First-principles data

4H-carborundum, Si-site Ga neighboring a Si antisite on the C site by HSE (remark: Ga_Si–Si_C can rearrange into a lower defect) => pairing energy (Fermi energy at mid-gap, energy cost of separating the pair) -0.21 eV, pairing energy (Fermi energy at the conduction band edge, energy cost of separating the pair) -0.21 eV, pairing energy (neutral pair from neutral constituents, energy cost of separating the pair) 0.98 eV